Calculated properties

Formula; Case; Functional; Remark; Result
α-cristobalite SiO2(101) surface with 4.9 single silanol groups per nm²; "band of the symmetric Si-C stretch of CH3 bonded to Si (mixed with the symmetric Si-O stretch of O bonded to two Si; one mode per cell) at the reacting site before the step O-SiMe3* + InMe3 → O-InMe2* + SiMe4 (earlier: SiMe3(NMe2) binds at O-H and loses NMe2 as HNMe2), 1.6 nm² supercell"; rev-vdW-DF2; -; avg. bond length (stretching bonds) 1.871 Å
otherwise H-terminated Si(110); band of the antisymmetric C-H stretch of CH3 bonded to Si (2 modes per cell) at the reacting site after the step Ga(CH3)3(g) → Ga(CH3)2* + CH3* (at two bonded surface atoms (bare Si and bare Si)), 1.3 nm² supercell; r2SCAN+rVV10; the product may have lower forms; "avg. bond length (stretching bonds) 1.093 Å; bond-projected interatomic force constant in Cartesian coordinates 30.2 eV/Å²"
β-phase Si3N4 (0001) surface with areal densities of 6.0 OH/nm² and 6.0 NH/nm²; band of the symmetric N-C stretch of CH3 bonded to N (3 modes per cell) at the reacting site after the step O-H* + Hf(NMe2)4 → O-Hf(NMe2)3* + HNMe2, 1.5 nm² supercell; PBEsol; the product may have lower forms; avg. bond length (stretching bonds) 1.448 Å